Relaxed structures from a DFT study of these cases:
- an N dangling bond (backed by two Ga and one Al) with Se in place of the N near the interface of Si3N4 on the polar faces of Al0.25Ga0.75N
- an N dangling bond (backed by two Ga and one Al) near the interface of Si3N4 on the polar faces of Al0.25Ga0.75N

They can include metastable forms and reference structures, such as a clean host or a free molecule. Learned potentials proposed many of the starting structures, and made any amorphous part.

A periodic cell (Al20Ga55H20N145SeSi50, charge -1, net moment 1 μB), relaxed in r2SCAN:
291
Lattice="11.4786 0 0 -0.4415 11.4701 0 -0.3003 -0.2072 23.7841" pbc="T T T"
H 7.236 10.244 0.032
Se 2.073 8.785 0.123
N 10.157 1.188 0.49
N 9.118 4.356 0.696
N -0.09 6.473 0.726
N 6.956 1.959 0.792
N 3.817 2.674 0.836
N 6.062 4.997 0.778
N 4.295 11.081 0.756
N 0.714 3.492 0.864
N 5.266 7.986 0.93
N 10.456 9.65 0.86
N 1.587 0.439 0.971
N 3.086 5.702 1.025
N 8.284 7.328 0.957
N 7.412 10.394 1.016
Ga 8.702 2.471 1.237
Al 9.18 10.956 1.316
Ga 6.501 0.261 1.415
Ga 3.333 0.86 1.426
Al 0.349 1.683 1.368
Ga 5.657 3.165 1.401
Ga 1.689 6.847 1.421
Ga 10.114 7.8 1.39
Al 0.695 10.239 1.412
Ga 2.545 4.003 1.494
Ga 10.871 4.78 1.476
Ga 7.805 5.533 1.463
Al 4.739 6.225 1.471
Ga 3.955 9.314 1.466
Ga 6.988 8.594 1.562
N 9.186 10.914 3.243
N 0.316 1.724 3.292
N 8.749 2.482 3.264
N 10.063 7.812 3.348
N 0.818 10.045 3.308
N 6.492 0.176 3.372
N 3.46 0.919 3.381
N 5.628 3.291 3.367
N 2.538 4.001 3.442
N 10.918 4.778 3.389
N 7.793 5.512 3.392
N 4.8 6.295 3.393
N 1.699 7.063 3.397
N 3.869 9.287 3.397
N 6.919 8.584 3.471
Ga 1.652 0.419 3.911
Ga 6.963 1.981 3.932
Al 3.018 5.782 3.927
Ga 10.503 9.621 3.94
Ga 10.056 1.214 3.953
Ga 3.876 2.712 4
Ga 0.768 3.473 4.006
Ga 9.155 4.242 3.987
Al 6.058 5.023 3.988
Ga -0.077 6.561 4.011
Ga 8.296 7.308 4
Al 5.187 8.045 4.015
Al 2.104 8.821 3.965
Ga 7.419 10.408 3.974
Ga 4.311 11.112 4.027
N 1.668 0.431 5.889
N 10.068 1.201 5.907
N 6.96 1.929 5.908
N 3.873 2.717 5.942
N 9.217 4.269 5.934
N 6.079 5.013 5.872
N 2.974 5.811 5.856
N 8.304 7.331 5.934
N 5.162 8.104 5.895
N 2.139 8.826 5.879
N 10.509 9.629 5.89
N 7.395 10.431 5.928
N 0.75 3.51 5.955
N -0.058 6.528 5.962
N 4.342 11.099 5.981
Al 6.52 0.186 6.533
Ga 8.731 2.468 6.527
Ga 5.645 3.23 6.542
Ga 2.547 4.021 6.532
Al 10.955 4.772 6.536
Ga 7.843 5.53 6.514
Ga 4.747 6.293 6.52
Al 1.697 7.069 6.485
Ga 10.087 7.848 6.536
Ga 6.948 8.62 6.508
Al 3.864 9.339 6.519
Ga 0.809 10.117 6.544
Ga 9.183 10.891 6.548
Ga 3.427 0.932 6.564
Ga 0.359 1.704 6.568
N 6.516 0.195 8.437
N 10.972 4.768 8.43
N 7.805 5.533 8.445
N 1.71 7.076 8.375
N 3.903 9.308 8.409
N 3.403 0.978 8.525
N 0.398 1.675 8.535
N 8.737 2.48 8.466
N 5.613 3.263 8.498
N 2.595 3.984 8.491
N 4.81 6.296 8.478
N 10.087 7.891 8.476
N 6.925 8.608 8.45
N 0.829 10.169 8.517
N 9.191 10.894 8.498
Ga 9.179 4.292 9.035
Ga -0.055 6.584 9.024
Ga 8.295 7.341 9.016
Al 5.205 8.072 9.029
Ga 10.068 1.214 9.115
Ga 6.961 1.977 9.099
Al 3.882 2.733 9.105
Ga 0.824 3.494 9.136
Al 6.088 5.013 9.058
Ga 3.004 5.796 9.088
Ga 2.137 8.836 9.108
Ga 7.408 10.389 9.088
Ga 4.29 11.113 9.067
Al 1.7 0.43 9.168
Ga 10.542 9.674 9.189
N 6.115 4.987 10.949
N -0.027 6.63 10.943
N 8.331 7.367 10.92
N 5.204 8.075 10.912
N 3.893 2.744 10.998
N 9.18 4.303 10.953
N 2.954 5.83 11.03
N 7.42 10.4 11.047
N 4.253 11.035 11.005
N 1.673 0.437 11.085
N 10.055 1.283 11.054
N 7.028 1.968 11.065
N 0.807 3.479 11.133
N 2.173 8.792 11.069
N 10.547 9.743 11.201
Ga 10.957 4.854 11.524
Ga 6.453 0.156 11.592
Al 8.775 2.57 11.579
Ga 5.656 3.214 11.633
Ga 7.848 5.611 11.591
Ga 4.771 6.265 11.556
Ga 10.085 7.889 11.595
Ga 6.978 8.584 11.566
Al 3.921 9.255 11.602
Ga 3.459 0.951 11.714
Al 0.34 1.689 11.651
Al 1.66 7.06 11.669
Ga 2.598 4.043 11.773
Ga 9.122 11.014 11.762
Ga 0.934 10.102 11.861
H 0.212 1.479 13.225
H 3.675 1.102 13.282
N 6.096 0.017 13.424
N 8.941 2.947 13.379
N 10.787 5.203 13.44
N 5.008 6.118 13.447
N 8.071 5.771 13.502
N 1.389 7.159 13.533
N 9.986 7.824 13.482
N 6.99 8.284 13.452
N 4.064 8.698 13.54
N 2.965 4.271 13.631
N 5.583 3.141 13.72
N 9.031 -0.004 13.789
N 1.576 9.84 13.784
H 6.558 3.395 13.925
H -0.02 4.54 13.867
Si 9.147 4.567 13.935
H 4.264 9.633 13.936
Si 8.403 7.415 14.024
Si 5.498 7.624 14.041
Si -0.221 6.847 14.103
Si 4.561 4.66 14.203
H 0.442 2.651 14.272
Si 2.385 8.351 14.297
H 9.332 10.976 14.349
Si 5.625 1.353 14.46
Si 6.969 11.184 14.475
Si 8.85 1.723 14.558
N 0.552 3.395 14.972
N 7.276 1.386 15.139
Si 2.179 3.898 15.093
Si 0.901 10.633 15.071
N 1.536 0.833 15.345
N 10.68 10.667 15.509
N 9.2 4.315 15.6
N 10.105 1.84 15.75
N 3.388 2.75 15.684
N 5.711 7.662 15.747
N 8.487 7.838 15.737
N 4.673 0.484 15.768
N -0.398 6.781 15.833
N 6.62 10.182 15.78
N 4.718 4.853 15.927
Si 10.623 3.459 16.017
N 2.827 8.071 15.976
Si -0.086 0.824 16.121
Si 3.026 1.199 16.137
H 9.039 5.109 16.206
N 1.962 5.258 16.187
Si 7.062 8.591 16.301
Si 4.389 7.939 16.73
N 1.308 10.062 16.694
Si 4.545 3.366 16.826
Si 9.839 7.567 16.794
Si 5.302 10.884 16.765
H 6.45 2.11 16.919
Si 0.499 5.738 16.948
Si 3.437 5.411 17.027
Si -0.34 10.216 17.131
N 4.278 9.596 17.337
N -0.377 4.211 17.44
Si 2.544 9.221 17.384
N 5.712 2.4 17.566
H 6.944 6.085 17.688
N -0.121 0.336 17.84
N 2.574 1.399 17.775
N 10.337 8.941 17.789
N 4.056 6.718 17.931
N 6.866 0.148 18.014
N 3.495 4.027 18.03
N 9.524 6.467 18.043
N 7.107 8.793 18.008
H 2.006 0.669 18.178
N 0.692 6.728 18.308
H 8.767 2.195 18.534
Si 8.032 6.034 18.686
Si 7.383 10.393 18.729
Si 2.673 2.773 18.799
Si 10.1 3.95 18.898
Si 5.921 1.309 18.994
N 9.69 2.255 18.955
N 2.157 8.909 19.083
N 8.389 4.448 19.218
Si 10.382 0.728 19.257
N 8.984 10.732 19.335
Si 10.768 6.639 19.415
Si 10.088 9.347 19.481
Si 1.736 7.262 19.552
Si 6.527 8.138 19.566
Si 4.322 6.277 19.664
N 4.993 -0.036 19.775
N 3.847 2.307 19.943
N 1.335 3.085 19.863
N 10.98 4.994 19.933
N 5.45 4.901 20.012
N 2.65 5.877 20.105
N 7.47 6.85 20.125
N 4.914 7.945 20.092
N 6.425 2.489 20.223
N 9.761 7.883 20.176
N 6.66 9.776 20.167
N 2.133 0.36 20.34
Si 7.122 4.071 20.286
N -0.004 9.908 20.4
Si 1.728 10.092 20.352
Si 1.142 4.733 20.535
Si 3.774 0.744 20.625
Si 4.913 3.371 20.608
Si 4.792 9.761 20.614
N 0.544 7.225 20.829
Si 1.129 1.642 20.909
N 10.992 0.964 20.994
H -0.352 10.694 20.961
H 0.22 8.159 21.054
Si 8.645 7.403 21.357
N 3.151 9.926 21.431
Si 7.237 10.108 21.784
N 8.362 0.298 22.01
N 7.324 4.305 22.045
N 9.478 6.028 22.231
N 8.113 8.741 22.248
N 5.51 10.17 22.239
N 4.045 0.948 22.314
H 7.555 0.857 22.312
N 4.498 3.642 22.264
N 0.751 4.919 22.254
Si 9.804 1.273 22.362
N 1.655 2.339 22.41
N 10.102 3.053 22.395
H 5.455 6.131 22.413
Si -0.245 6.359 22.588
Si 8.931 4.406 22.699
Si 5.753 4.737 22.803
Si 4.026 10.831 22.776
Si 3.404 2.417 22.893
Si 0.357 3.407 22.918
H 10.131 9.37 23.62
H 7.94 7.283 23.73
H 4.992 7.826 23.693

A periodic cell (Al20Ga55H20N145SeSi50, charge +3, net moment 1 μB), relaxed in r2SCAN:
291
Lattice="11.4786 0 0 -0.4415 11.4701 0 -0.3003 -0.2072 23.7841" pbc="T T T"
H 7.212 10.312 0.016
Se 2.137 8.894 0.124
N 10.195 1.21 0.47
N 0 6.591 0.543
N 9.155 4.401 0.68
N 6.991 1.994 0.76
N 3.845 2.705 0.826
N 0.737 3.543 0.839
N 6.09 5.027 0.762
N 10.488 9.701 0.824
N 4.342 11.118 0.764
N 3.121 5.746 0.943
N 8.313 7.361 0.921
N 5.299 8.019 0.913
N 7.442 10.424 0.994
N 1.627 0.502 1.084
Ga 8.72 2.515 1.254
Ga 10.129 7.852 1.35
Al 9.197 10.989 1.318
Ga 6.558 0.305 1.434
Al 0.31 1.782 1.387
Ga 5.702 3.201 1.404
Ga 10.912 4.865 1.415
Ga 1.761 6.91 1.391
Al 0.707 10.218 1.446
Ga 3.456 0.918 1.47
Ga 2.587 4.057 1.478
Ga 7.825 5.572 1.457
Al 4.77 6.259 1.46
Ga 4.032 9.355 1.491
Ga 7.019 8.627 1.559
N 9.214 10.943 3.228
N 0.357 1.746 3.274
N 8.789 2.514 3.251
N 10.959 4.839 3.318
N 10.103 7.844 3.296
N 0.85 10.098 3.304
N 6.523 0.213 3.372
N 3.481 0.95 3.388
N 5.66 3.318 3.355
N 2.573 4.045 3.413
N 7.822 5.545 3.371
N 4.821 6.323 3.373
N 1.731 7.103 3.351
N 3.901 9.321 3.395
N 6.951 8.613 3.457
Al 3.047 5.821 3.938
Ga 10.52 9.65 3.943
Ga 1.685 0.455 3.97
Ga 10.079 1.235 3.958
Ga 6.995 2.016 3.95
Ga 3.909 2.76 4.008
Ga 0.804 3.525 3.987
Ga 9.194 4.285 3.968
Al 6.086 5.054 3.985
Ga -0.041 6.605 4.003
Ga 8.329 7.337 3.991
Al 5.221 8.068 4.019
Al 2.139 8.853 3.969
Ga 7.445 10.434 3.983
Ga 4.351 11.14 4.047
N 1.693 0.457 5.906
N 10.097 1.225 5.896
N 6.987 1.955 5.908
N 3.895 2.744 5.938
N 0.773 3.537 5.927
N 9.25 4.296 5.907
N 6.104 5.039 5.864
N 2.995 5.838 5.851
N -0.03 6.555 5.941
N 8.335 7.356 5.917
N 5.187 8.126 5.89
N 2.161 8.849 5.871
N 10.536 9.65 5.879
N 7.42 10.453 5.924
N 4.366 11.125 5.983
Al 6.547 0.209 6.539
Ga 8.761 2.497 6.523
Ga 5.671 3.257 6.545
Ga 2.569 4.047 6.534
Al 10.979 4.799 6.53
Ga 7.871 5.554 6.506
Ga 4.773 6.316 6.524
Al 1.721 7.093 6.493
Ga 10.111 7.869 6.537
Ga 6.974 8.639 6.509
Al 3.889 9.359 6.524
Ga 9.209 10.913 6.55
Ga 3.456 0.959 6.579
Ga 0.379 1.735 6.575
Ga 0.832 10.134 6.556
N 6.535 0.209 8.438
N 10.992 4.786 8.422
N 7.826 5.548 8.437
N 1.729 7.09 8.381
N 6.944 8.619 8.448
N 3.92 9.323 8.41
N 3.423 0.994 8.532
N 0.418 1.694 8.536
N 8.759 2.496 8.459
N 5.632 3.278 8.499
N 2.612 3.999 8.492
N 4.825 6.309 8.481
N 10.107 7.906 8.472
N 0.849 10.185 8.521
N 9.214 10.91 8.494
Ga 9.198 4.306 9.029
Ga -0.039 6.599 9.025
Ga 8.315 7.355 9.013
Al 5.222 8.086 9.028
Ga 10.088 1.229 9.114
Ga 6.984 1.99 9.091
Al 3.901 2.747 9.101
Ga 0.837 3.511 9.129
Al 6.108 5.028 9.051
Ga 3.021 5.809 9.086
Ga 2.155 8.851 9.111
Ga 7.43 10.401 9.08
Ga 4.31 11.125 9.065
Al 1.718 0.446 9.174
Ga 10.56 9.687 9.184
N 6.129 4.997 10.95
N -0.015 6.637 10.948
N 8.344 7.376 10.922
N 5.211 8.079 10.918
N 3.909 2.751 11.009
N 9.194 4.307 10.952
N 7.435 10.404 11.04
N 4.264 11.04 11.005
N 1.689 0.448 11.102
N 10.073 1.291 11.058
N 7.042 1.972 11.064
N 0.821 3.49 11.137
N 2.97 5.826 11.052
N 2.181 8.794 11.079
N 10.56 9.748 11.201
Ga 10.962 4.864 11.515
Ga 4.791 6.27 11.545
Ga 6.47 0.156 11.574
Al 8.789 2.572 11.575
Ga 5.682 3.224 11.609
Ga 7.866 5.617 11.573
Ga 10.098 7.898 11.589
Ga 6.986 8.594 11.554
Al 3.929 9.261 11.599
Ga 3.481 0.947 11.71
Al 0.352 1.701 11.658
Ga 2.611 4.034 11.723
Al 1.668 7.063 11.666
Ga 9.136 11.017 11.743
Ga 0.939 10.106 11.849
H 0.232 1.542 13.242
H 3.747 1.129 13.291
N 6.106 -0.007 13.409
N 8.934 2.943 13.384
N 10.778 5.201 13.444
N 6.978 8.283 13.449
N 8.057 5.77 13.498
N 4.988 6.112 13.461
N 9.992 7.816 13.486
N 1.411 7.113 13.553
N 4.057 8.688 13.556
N 5.598 3.139 13.743
N 3.004 4.25 13.689
N 9.036 -0.009 13.792
N 1.564 9.806 13.803
H 6.584 3.37 13.923
H -0.034 4.532 13.854
Si 9.134 4.564 13.927
H 4.257 9.628 13.941
Si 8.396 7.414 13.997
Si 5.489 7.634 14.042
Si -0.221 6.834 14.098
Si 4.646 4.653 14.243
H 0.448 2.675 14.28
Si 2.387 8.334 14.308
H 9.335 10.965 14.339
Si 5.638 1.33 14.423
Si 6.974 11.169 14.464
Si 8.847 1.711 14.551
N 0.543 3.41 15
N 7.272 1.371 15.136
Si 0.896 10.604 15.084
Si 2.137 3.94 15.165
N 1.533 0.811 15.347
N 10.673 10.656 15.521
N 9.188 4.327 15.601
N 3.341 2.79 15.701
N 8.472 7.857 15.711
N 4.665 0.5 15.75
N 10.097 1.842 15.764
N 5.697 7.652 15.756
N 6.591 10.178 15.775
N -0.384 6.793 15.854
Si 10.598 3.465 16.022
N 4.748 4.849 15.964
N 2.816 8.049 16.004
Si -0.095 0.817 16.115
Si 3.03 1.185 16.101
H 9.03 5.132 16.19
N 1.964 5.286 16.246
Si 7.044 8.595 16.282
Si 9.815 7.593 16.736
Si 4.383 7.946 16.743
N 1.291 10.038 16.728
Si 4.569 3.367 16.848
Si 5.283 10.884 16.757
H 6.444 2.084 16.902
Si 0.491 5.756 16.977
Si 3.462 5.417 17.057
Si -0.355 10.21 17.134
Si 2.521 9.187 17.415
N 4.253 9.599 17.367
N 11.077 4.217 17.46
N 5.719 2.379 17.565
H 6.82 6.068 17.705
N 2.598 1.383 17.753
N 10.32 8.921 17.792
N -0.127 0.325 17.853
N 6.879 0.141 18.008
N 3.498 4.013 18.04
N 9.421 6.462 17.96
N 4.061 6.721 17.957
N 7.107 8.785 17.996
H 1.964 0.674 18.099
H 8.78 2.135 18.445
N 0.615 6.738 18.409
Si 7.95 5.994 18.641
Si 7.39 10.382 18.712
Si 2.681 2.737 18.789
Si 10.073 3.882 18.903
Si 5.945 1.292 18.993
N 9.649 2.209 18.972
N 8.373 4.44 19.201
Si 10.606 6.482 19.218
N 2.107 8.86 19.151
Si 10.378 0.697 19.267
N 8.998 10.68 19.352
Si 10.132 9.333 19.469
Si 6.53 8.162 19.551
Si 4.305 6.301 19.676
Si 1.626 7.272 19.704
N 5.011 -0.034 19.782
N 1.317 3.038 19.835
N 10.947 4.968 19.936
N 3.823 2.31 19.968
N 5.444 4.922 20.01
N 2.576 5.893 20.139
N 7.572 6.923 20.087
N 4.934 7.936 20.115
N 6.411 2.488 20.219
N 9.925 7.764 20.183
N 6.67 9.782 20.162
N 2.141 0.335 20.326
Si 7.126 4.042 20.291
Si 1.744 10.083 20.389
Si 1.145 4.66 20.478
N -0.013 9.874 20.459
Si 3.785 0.737 20.627
Si 4.904 3.381 20.6
Si 4.817 9.774 20.623
Si 1.129 1.598 20.902
N 10.993 0.936 20.992
H -0.379 10.681 20.985
N 0.542 7.328 21.28
Si 8.692 7.375 21.375
H 0.206 8.289 21.381
N 3.181 9.934 21.443
Si 7.28 10.117 21.769
N 8.373 0.301 22.009
N 7.34 4.329 22.028
N 0.781 4.837 22.19
N 9.524 6.02 22.218
N 8.238 8.772 22.181
N 5.55 10.159 22.246
N 4.062 0.946 22.314
N 4.502 3.658 22.254
H 7.568 0.841 22.351
Si 9.805 1.269 22.362
N 1.649 2.265 22.421
N 10.105 3.046 22.372
H 5.468 6.149 22.39
Si -0.209 6.209 22.514
Si 8.935 4.391 22.698
Si 5.757 4.759 22.797
Si 4.075 10.844 22.787
Si 3.436 2.419 22.889
Si 0.361 3.354 22.9
H 10.139 9.453 23.584
H 7.942 7.308 23.697
H 5.017 7.868 23.676

A periodic cell (Al20Ga55H20N145SeSi50, charge +4), relaxed in r2SCAN:
291
Lattice="11.4786 0 0 -0.4415 11.4701 0 -0.3003 -0.2072 23.7841" pbc="T T T"
H 7.222 10.315 0.019
Se 2.145 8.883 0.126
N 10.186 1.211 0.472
N 0.005 6.587 0.545
N 9.16 4.398 0.676
N 6.992 1.996 0.807
N 3.842 2.7 0.826
N 0.74 3.529 0.839
N 6.091 5.024 0.761
N 10.495 9.701 0.83
N 4.337 11.118 0.77
N 8.32 7.359 0.92
N 5.304 8.02 0.914
N 1.624 0.489 1.016
N 3.113 5.741 1.014
N 7.443 10.426 0.999
Ga 8.745 2.511 1.253
Ga 10.136 7.858 1.348
Al 9.203 10.986 1.321
Ga 6.546 0.29 1.444
Al 0.352 1.732 1.38
Ga 5.683 3.204 1.412
Ga 10.919 4.858 1.413
Ga 1.742 6.933 1.411
Al 0.717 10.268 1.439
Ga 3.393 0.896 1.459
Ga 2.569 4.02 1.481
Ga 7.836 5.571 1.455
Al 4.797 6.267 1.468
Ga 4.028 9.352 1.497
Ga 7.029 8.627 1.559
N 9.218 10.944 3.233
N 0.35 1.76 3.283
N 8.787 2.516 3.251
N 10.961 4.843 3.317
N 10.106 7.844 3.297
N 0.853 10.09 3.311
N 6.527 0.214 3.38
N 3.486 0.955 3.392
N 5.661 3.32 3.36
N 2.575 4.051 3.414
N 7.824 5.547 3.37
N 4.822 6.325 3.374
N 1.737 7.103 3.362
N 3.905 9.323 3.402
N 6.955 8.614 3.458
Ga 1.681 0.457 3.947
Al 3.05 5.823 3.947
Ga 10.531 9.651 3.94
Ga 10.085 1.239 3.957
Ga 7 2.016 3.951
Ga 3.91 2.752 4.006
Ga 0.796 3.523 3.987
Ga 9.197 4.287 3.965
Al 6.093 5.056 3.985
Ga -0.044 6.607 4.004
Ga 8.335 7.34 3.989
Al 5.224 8.077 4.02
Al 2.14 8.863 3.973
Ga 7.453 10.434 3.983
Ga 4.348 11.148 4.046
N 1.697 0.462 5.902
N 10.101 1.23 5.9
N 6.991 1.961 5.911
N 3.898 2.751 5.94
N 0.781 3.543 5.931
N 9.256 4.3 5.907
N 6.108 5.043 5.865
N 3.001 5.843 5.856
N -0.025 6.559 5.944
N 8.341 7.359 5.917
N 5.193 8.129 5.892
N 2.167 8.853 5.878
N 10.541 9.654 5.882
N 7.426 10.457 5.927
N 4.37 11.13 5.988
Al 6.552 0.214 6.536
Ga 8.767 2.501 6.521
Ga 5.676 3.262 6.543
Ga 2.572 4.053 6.536
Al 10.985 4.803 6.528
Ga 7.878 5.558 6.502
Ga 4.779 6.322 6.523
Al 1.725 7.099 6.493
Ga 10.117 7.875 6.533
Ga 6.981 8.642 6.504
Al 3.894 9.363 6.522
Ga 9.216 10.918 6.545
Ga 3.457 0.963 6.573
Ga 0.387 1.737 6.57
Ga 0.837 10.143 6.551
N 6.542 0.214 8.44
N 11 4.79 8.424
N 7.834 5.554 8.436
N 1.734 7.097 8.383
N 6.951 8.624 8.446
N 3.927 9.33 8.415
N 3.432 1.003 8.539
N 0.427 1.7 8.541
N 8.767 2.501 8.462
N 5.636 3.284 8.5
N 2.618 4.007 8.497
N 4.832 6.316 8.482
N 10.114 7.911 8.474
N 0.857 10.195 8.528
N 9.223 10.917 8.494
Ga 9.206 4.312 9.024
Al 6.115 5.035 9.043
Ga -0.032 6.604 9.021
Ga 8.322 7.362 9.005
Al 5.23 8.092 9.023
Ga 10.097 1.235 9.11
Ga 6.99 1.997 9.084
Al 3.907 2.759 9.102
Ga 0.846 3.517 9.131
Ga 3.028 5.817 9.084
Ga 2.16 8.857 9.107
Ga 7.441 10.404 9.067
Ga 4.318 11.131 9.054
Al 1.727 0.455 9.173
Ga 10.567 9.692 9.177
N 6.14 5.005 10.944
N -0.009 6.643 10.949
N 8.352 7.385 10.92
N 5.22 8.087 10.917
N 3.916 2.766 11.022
N 9.201 4.314 10.952
N 2.979 5.839 11.049
N 7.45 10.405 11.031
N 4.274 11.047 11.012
N 1.713 0.463 11.125
N 10.084 1.297 11.06
N 7.048 1.978 11.062
N 0.829 3.499 11.144
N 2.187 8.803 11.081
N 10.571 9.755 11.206
Ga 6.493 0.159 11.547
Ga 10.97 4.869 11.511
Ga 4.8 6.276 11.534
Ga 6.994 8.6 11.547
Al 8.796 2.578 11.567
Ga 5.695 3.237 11.613
Ga 7.874 5.624 11.554
Ga 10.106 7.903 11.577
Al 3.934 9.262 11.592
Ga 3.51 0.969 11.681
Al 0.36 1.713 11.663
Al 1.675 7.07 11.659
Ga 9.145 11.024 11.735
Ga 2.611 4.057 11.753
Ga 0.948 10.114 11.844
H 3.943 1.187 13.323
H 0.235 1.529 13.25
N 6.123 -0.022 13.385
N 8.93 2.949 13.38
N 10.781 5.202 13.445
N 6.977 8.298 13.449
N 8.07 5.787 13.488
N 5.023 6.106 13.453
N 9.989 7.801 13.481
N 1.405 7.129 13.551
N 4.058 8.685 13.556
N 5.591 3.15 13.732
N 2.985 4.281 13.687
N 9.027 -0.008 13.795
N 1.566 9.811 13.809
H -0.034 4.527 13.854
Si 9.14 4.565 13.926
H 6.571 3.367 13.95
Si 8.388 7.432 14.003
Si 5.492 7.635 14.04
H 4.256 9.62 13.952
Si -0.217 6.826 14.11
Si 4.616 4.647 14.224
H 0.441 2.668 14.284
Si 2.388 8.338 14.304
H 9.332 10.969 14.337
Si 5.535 1.313 14.352
Si 8.831 1.711 14.538
Si 6.967 11.163 14.466
N 0.538 3.402 15.005
N 7.228 1.364 15.086
Si 2.138 3.94 15.146
Si 0.883 10.595 15.094
N 1.522 0.803 15.359
N 10.662 10.65 15.523
N 9.182 4.332 15.599
N 4.643 0.473 15.741
N 3.327 2.778 15.725
N 8.47 7.866 15.71
N 10.073 1.841 15.762
N 5.694 7.648 15.754
N 6.573 10.17 15.772
N -0.384 6.793 15.862
Si 10.59 3.463 16.024
N 4.732 4.84 15.952
N 2.815 8.044 16.003
Si -0.12 0.812 16.116
Si 3.021 1.172 16.109
H 9.022 5.132 16.195
N 1.955 5.278 16.259
Si 7.038 8.588 16.289
Si 9.81 7.59 16.745
Si 4.382 7.93 16.749
N 1.28 10.027 16.733
Si 4.563 3.359 16.839
Si 5.272 10.881 16.755
H 6.424 2.058 16.89
Si 0.481 5.753 16.999
Si 3.456 5.409 17.059
Si -0.369 10.208 17.141
Si 2.501 9.172 17.439
N 4.234 9.591 17.356
N 11.067 4.213 17.463
N 5.697 2.346 17.552
H 6.814 6.054 17.692
N 2.583 1.362 17.763
N 10.307 8.921 17.791
N -0.134 0.327 17.852
N 6.866 0.128 18.004
N 3.505 4.005 18.045
N 9.411 6.451 17.954
N 4.062 6.712 17.955
N 7.089 8.775 18
H 1.877 0.702 18.074
N 0.604 6.742 18.429
H 8.763 2.136 18.47
Si 7.938 5.99 18.639
Si 7.383 10.371 18.721
Si 2.677 2.731 18.795
Si 10.063 3.883 18.907
Si 5.932 1.282 18.995
N 9.644 2.208 18.976
N 8.365 4.434 19.195
Si 10.583 6.504 19.236
N 2.104 8.848 19.162
Si 10.369 0.695 19.275
N 8.988 10.681 19.346
Si 10.111 9.318 19.478
Si 6.516 8.146 19.562
Si 4.293 6.291 19.678
N 5.007 -0.05 19.776
N 1.315 3.034 19.828
Si 1.613 7.263 19.751
N 10.944 4.971 19.933
N 3.832 2.293 19.953
N 5.438 4.91 20.001
N 2.576 5.87 20.124
N 7.53 6.888 20.095
N 4.914 7.933 20.115
N 6.408 2.485 20.207
N 9.886 7.78 20.171
N 6.661 9.77 20.166
N 2.138 0.331 20.321
Si 7.124 4.045 20.29
N -0.023 9.877 20.45
Si 1.727 10.076 20.396
Si 1.143 4.657 20.476
Si 3.78 0.721 20.628
Si 4.899 3.373 20.601
Si 4.809 9.762 20.633
Si 1.127 1.594 20.902
N 10.991 0.934 20.993
H -0.39 10.672 20.992
N 0.615 7.326 21.32
Si 8.69 7.374 21.357
H 0.173 8.245 21.355
N 3.171 9.941 21.447
Si 7.272 10.109 21.774
N 8.37 0.295 22.003
N 7.344 4.321 22.027
N 0.789 4.831 22.191
N 9.537 6.021 22.21
N 8.212 8.757 22.184
N 5.54 10.157 22.247
H 7.559 0.846 22.31
N 4.076 0.948 22.308
N 4.504 3.651 22.255
Si 9.805 1.263 22.375
N 1.665 2.282 22.399
N 10.112 3.042 22.37
H 5.466 6.141 22.383
Si -0.185 6.221 22.509
Si 8.948 4.395 22.694
Si 5.763 4.754 22.797
Si 4.069 10.842 22.8
Si 3.431 2.412 22.891
Si 0.366 3.347 22.9
H 10.162 9.462 23.589
H 7.95 7.311 23.696
H 5.023 7.875 23.678
